Computed values

compound, system, functional, remark, result
low-density amorphous structure of InGaZnO4 at 5.24 grams per cubic centimetre, "In atom (bonded to 5 O at 2.05 to 2.30 Å), melt-quench model no. 8, without defects", HSE06 on r²SCAN geometries, "such values missed their lab check, which had only other elements; a learned potential made the glass", QCC C_Q for In-115 -83 MHz
am-In2O3, "In atom (bonded to 5 O; 3.64 Å from the defect) at interstitial H (charge -1; as H on metal; nearest metals In at 1.8 Å, In at 1.9 Å, In at 3.2 Å, In at 3.3 Å and In at 3.4 Å)", LAK on r²SCAN geometries, "such values missed their lab check, which had only other elements; a learned potential made the glass; usually not the lowest form at this charge; includes a lasting rearrangement of the glass", QCC C_Q for In-115 -93 MHz
"amorphous mixed oxide of indium, gallium and zinc in the atomic proportions 2:1:1", "In atom (bonded to 6 O; 2.60 Å from the defect) at interstitial H (charge -1; as a hydroxyl; nearest metals In at 2.5 Å, Zn at 2.5 Å, In at 2.6 Å, In at 2.6 Å and Zn at 2.7 Å)", r²SCAN, "such values missed their lab check, which had only other elements; a learned potential made the glass; metals trap two of the electrons, and in HSE06 such forms are almost never as stable as charge +1", QCC C_Q for In-115 -119 MHz; electric field gradient asymmetry parameter 0.81
amorphous ternary oxide containing indium and zinc in a mole ratio of 1 to 1, "In atom (bonded to 5 O at 2.08 to 2.18 Å), melt-quench model no. 2, without defects", r²SCAN with semicore states, "such values missed their lab check, which had only other elements; a learned potential made the glass; the sign means little, as η is near 1", QCC C_Q for In-115 196 MHz
amorphous In-Ga-Zn oxide (In:Ga:Zn = 3:1:2), "In atom (bonded to 6 O at 2.06 to 2.33 Å), defect-free, quenched sample 1", LAK on r²SCAN geometries, "such values missed their lab check, which had only other elements; a learned potential made the glass", QCC C_Q for In-115 191 MHz
"amorphous mixed oxide of indium, gallium and zinc in the atomic proportions 10:1:1", "In atom (bonded to 5 O; 2.75 Å from the defect) at an O vacancy holding two H (charge +2; as one H on metal and a hydroxyl; the missing O was bonded to 3 In; nearest metals In at 1.8 Å, In at 2.3 Å, In at 2.3 Å, In at 3.2 Å and In at 3.6 Å)", HSE06 on r²SCAN geometries, "such values missed their lab check, which had only other elements; a learned potential made the glass", QCC C_Q for In-115 115 MHz